According to HSE06, a C vacancy with added 2 H near the interface of SiO2 on the polar faces of 4H-SiC (3.8 Å deep in 4H-SiC, interface 1, Si-face (0001) 4H-SiC/SiO$_2$) (remark: one site in one model; a metastable level; this method missed its lab check) has a transition level above valence band of 4H-SiC (0/-1) of 2.94 eV and a transition level above valence band of 4H-SiC (-1/-2) of 2.91 eV.